At the r2SCAN meta-GGA level, alumina (Al2O3) [Pbcn, No. 60] shows a r2SCAN electronic dielectric constant of 3.18. As measured, Al2O3 (phase not stated) has an electronic permittivity of 3.1. At the r2SCAN meta-GGA level, BiSr2LiSe [P4/nmm, No. 129] shows a r2SCAN electronic dielectric constant of 7.40. According to r2SCAN meta-GGA, Ta2Sr2Rb3Cs2O8F3 [C2, No. 5] has a r2SCAN electronic dielectric constant of 2.37. According to r2SCAN meta-GGA, BaVO6As [P2_1/c, No. 14] has a r2SCAN electronic dielectric constant of 3.57.